DFT results

- HgZn$_{2}$Be$_{7}$Te$_{10}$ [P-4m2]: r2SCAN+rVV10 E$_{hull}$ (compound itself excluded from the hull) 25 meV/atom
- Ti4VC4 [C2/m]: DFT (r2SCAN) E$_{hull}$ (compound itself excluded from the hull) 38 meV/atom, density of states at the Fermi level 0.33 per eV per atom
- KNa$_{5}$AlAs$_{3}$ [P-1]: DFT (r2SCAN) E$_{hull}$ (compound itself excluded from the hull) 32 meV/atom
- Sc$_{3}$C$_{4}$ [I4/m]: DFT (r2SCAN) E$_{hull}$ (compound itself excluded from the hull) 40 meV/atom, density of states at the Fermi level 0.30 per eV per atom
- WRuP [Pnma]: DFT (r2SCAN) (remark: with spin-orbit coupling) E$_{hull}$ (compound itself excluded from the hull) 75 meV/atom
- Ba$_{2}$CdTaO$_{6}$ [Fm-3m]: DFT (r2SCAN) E$_{hull}$ (compound itself excluded from the hull) 80 meV/atom, density of states at the Fermi level 0.51 per eV per atom
- Fe$_{2}$O$_{3}$ [C2/m]: r2SCAN+U E$_{hull}$ (compound itself excluded from the hull) 57 meV/atom
- Gd2Mn2Ni5Cu3 [Cmcm]: DFT (r2SCAN) E$_{hull}$ (compound itself excluded from the hull) 10 meV/atom, cohesive energy of the solid 4.38 eV/atom, density of states at the Fermi level 0.43 per eV per atom
- Ga11Ti2V11O48 [P1]: DFT (r2SCAN) E$_{hull}$ (compound itself excluded from the hull) 38 meV/atom
- LiAl$_{3}$GeSb$_{2}$ [P3m1]: DFT (r2SCAN) E$_{hull}$ (compound itself excluded from the hull) 20 meV/atom
- ZnAl2SnSb4 [I-4]: DFT (r2SCAN) E$_{hull}$ (compound itself excluded from the hull) 3 meV/atom
- TlSe [I4/mmm]: DFT (r2SCAN) E$_{hull}$ (compound itself excluded from the hull) 40 meV/atom, density of states at the Fermi level 0.37 per eV per atom
- PbPtSe$_{3}$ [Pnma]: r2SCAN+rVV10 E$_{hull}$ (compound itself excluded from the hull) 49 meV/atom
- Li$_{5}$Ti$_{8}$O$_{16}$ [P-42m]: DFT (r2SCAN) E$_{hull}$ (compound itself excluded from the hull) 36 meV/atom
- Tl$_{2}$SeO$_{3}$ [P-3m1]: r2SCAN+rVV10 (remark: with spin-orbit coupling) E$_{hull}$ (compound itself excluded from the hull) 51 meV/atom
- PtSnSb$_{2}$ [P-1]: r2SCAN+rVV10 E$_{hull}$ (compound itself excluded from the hull) 1 meV/atom